Computed values

We ran DFT (PBEsol) on ordered Hf₂In₀.₅Ga₀.₅ [C2/m, monoclinic] and found that its average volume per atom is 20.1 Å^3/atom.
We ran r2SCAN meta-GGA on Au₂MgS₄ [I4₁/a, tetragonal] and found that its ΔEf is -0.52 eV per atom.
When Zn₂TiSi [P4/mmm, tetragonal] (under biaxial strain of -2% in the (001) plane) is calculated with PBEsol+DMFT, the calculated band-gap energy is 0.00 eV.
We ran optB88-vdW on ZnPd₂Mg₂ [Immm, orthorhombic] and found that its calculated band-gap energy is 0.00 eV.